{"compound": "free-standing HfO2 slab (parent phase: tetragonal P42/nmc, orientation: (101), cation layers: 6)", "system": "indices referred to a 3.6 × 3.6 × 5.2 Å cell, clean surfaces, 2 Y substituting for Hf and 1 O vacancy per 45 Å² surface cell, dopants in the second cation layer from the surface", "method": "r²SCAN+rVV10", "remark": "this method missed its lab check; the doped film is only metastable; the doped film is only metastable with the dopants in the middle", "Y segregation energy relative to the slab centre (negative if favourable) [eV per Y]": -0.492}
{"compound": "free-standing ZrO2 slab (parent phase: polar orthorhombic Pca21, orientation: (100), cation layers: 6)", "system": "polar axis along c, 1×2 supercell, clean surfaces, 2 Y substituting for Zr in the outermost cation layer, 1 O vacancy, both per 51 Å² supercell", "method": "one-shot HSE06 on r²SCAN+rVV10 orbitals and geometries", "remark": "the same calculation in r2SCAN+rVV10 missed its lab check; the doped film is only metastable; the doped film is only metastable with the dopants in the middle", "Y segregation energy relative to the slab centre (negative if favourable) [eV per Y]": -0.326}